We ran transition-state theory on optB88-vdW//r²SCAN+rVV10 on ZrCl4 adsorbed on a full inhibitor layer of (dimethylamino)trimethylsilane (bound by SiMe3(NMe2) + H* → SiC3H9* + C2H7N; 2.8 per nm²) on amorphous SiO2 with 4.1 OH per nm² (1.45 nm² cell) (remark: not checked against measurements; one patch of a glass that a learned potential made; the slab has a lower form; with estimated vibrations) and found that its Arrhenius parameter Ea of molecular desorption at 250 °C is 0.58 eV, its log10 of the rate constant for non-dissociative desorption in s⁻¹ at 150 °C is 9.4, its log10 of the rate constant for non-dissociative desorption in s⁻¹ at 250 °C is 10.8 and its log10 of the rate constant for non-dissociative desorption in s⁻¹ at 350 °C is 11.6.
We ran transition-state theory on optB88-vdW//r²SCAN+rVV10 on MoOCl4 adsorbed on a full inhibitor layer of butanal (bound by butanal → C4H7O* + ½ H2; 4.0 per nm²), less one molecule per cell, on pristine W(110) (in-plane cell area 1.48 nm²) (remark: not checked against measurements; with estimated vibrations) and found that its Arrhenius parameter Ea of molecular desorption at 400 °C is 3.42 eV, its log10 of the rate constant for non-dissociative desorption in s⁻¹ at 250 °C is -15.1, its log10 of the rate constant for non-dissociative desorption in s⁻¹ at 400 °C is -7.7 and its log10 of the rate constant for non-dissociative desorption in s⁻¹ at 550 °C is -3.0.
When (1-ethyl-1,4-cyclohexadiene)(ethylbenzene)ruthenium adsorbed on pristine Pt(111) (in-plane cell area 1.07 nm²) is calculated with transition-state theory on r²SCAN+rVV10 (remark: crowded by its periodic images; its electronic state is in doubt; the adsorbed molecule has a nearly broken bond), the Arrhenius parameter Ea of molecular desorption at 250 °C is 3.63 eV, the log10(A_des / s⁻¹) for molecular desorption at 250 °C is 20.4, the log10 of the rate constant for non-dissociative desorption in s⁻¹ at 150 °C is -22.9, the log10 of the rate constant for non-dissociative desorption in s⁻¹ at 250 °C is -14.6, the log10 of the rate constant for non-dissociative desorption in s⁻¹ at 350 °C is -9.0 and the log10 of the rate constant for non-dissociative desorption in s⁻¹ at 450 °C is -5.0.
We ran transition-state theory on optB88-vdW//r²SCAN+rVV10 on MoO2Br2 adsorbed on bare TiN(100) (1.16 nm² cell) (remark: not checked against measurements) and found that its Arrhenius parameter Ea of molecular desorption at 250 °C is 4.25 eV, its log10 of the rate constant for non-dissociative desorption in s⁻¹ at 150 °C is -31.9, its log10 of the rate constant for non-dissociative desorption in s⁻¹ at 250 °C is -22.2, its log10 of the rate constant for non-dissociative desorption in s⁻¹ at 350 °C is -15.7 and its log10 of the rate constant for non-dissociative desorption in s⁻¹ at 450 °C is -11.0.
When HfCl4 adsorbed on a full inhibitor layer of bis(dimethylamino)dimethylsilane (bound by SiMe2(NMe2)2 + H* → SiC4H12N* + C2H7N; 2.0 per nm²), less one molecule per cell, on a-TiO2 slab with 4.1 surface OH per nm² (in-plane cell area 1.46 nm²) is calculated with transition-state theory on HSE06-D3(BJ)//r²SCAN+rVV10 (remark: not checked against measurements; one patch of a glass that a learned potential made; with estimated vibrations), the Arrhenius parameter Ea of molecular desorption at 250 °C is 2.05 eV, the log10 of the rate constant for non-dissociative desorption in s⁻¹ at 150 °C is -6.6, the log10 of the rate constant for non-dissociative desorption in s⁻¹ at 250 °C is -1.9 and the log10 of the rate constant for non-dissociative desorption in s⁻¹ at 350 °C is 1.2.
When tetrakis(dimethylamido)molybdenum adsorbed on amorphous Si3N4 with 4.3 NH2 and 4.3 NH per nm² (1.16 nm² cell) is calculated with transition-state theory on r²SCAN+rVV10 (remark: not checked against measurements; one patch of a glass that a learned potential made; the reference surface relaxed to a lower form; the slab has a lower form), the Arrhenius parameter Ea of molecular desorption at 250 °C is 0.73 eV, the log10(A_des / s⁻¹) for molecular desorption at 250 °C is 18.6, the log10 of the rate constant for non-dissociative desorption in s⁻¹ at 150 °C is 9.9, the log10 of the rate constant for non-dissociative desorption in s⁻¹ at 250 °C is 11.6 and the log10 of the rate constant for non-dissociative desorption in s⁻¹ at 350 °C is 12.7.
We ran transition-state theory on r²SCAN+rVV10 on HfCl4 adsorbed on a full inhibitor layer of ethanethiol (bound by EtSH → C2H5S* + ½ H2; 6.1 per nm²), less one molecule per cell, on pristine Cu(111) (in-plane cell area 1.48 nm²) (remark: not checked against measurements; the inhibitors move aside, over an unknown barrier; with estimated vibrations) and found that its Arrhenius parameter Ea of molecular desorption at 250 °C is 1.14 eV, its log10(A_des / s⁻¹) for molecular desorption at 250 °C is 16.8, its log10 of the rate constant for non-dissociative desorption in s⁻¹ at 150 °C is 3.3, its log10 of the rate constant for non-dissociative desorption in s⁻¹ at 250 °C is 5.9 and its log10 of the rate constant for non-dissociative desorption in s⁻¹ at 350 °C is 7.6.
We ran transition-state theory on optB88-vdW//r²SCAN+rVV10 on bis(ethylcyclopentadienyl)ruthenium adsorbed on a full inhibitor layer of N,N-dimethylaniline (bound by PhNMe2 → C8H10N* + ½ H2; 1.9 per nm²) on pristine Ru(0001) (in-plane cell area 1.57 nm²) (remark: not checked against measurements; with estimated vibrations) and found that its Arrhenius parameter Ea of molecular desorption at 250 °C is 0.87 eV, its log10 of the rate constant for non-dissociative desorption in s⁻¹ at 150 °C is 7.9, its log10 of the rate constant for non-dissociative desorption in s⁻¹ at 250 °C is 9.9 and its log10 of the rate constant for non-dissociative desorption in s⁻¹ at 350 °C is 11.2.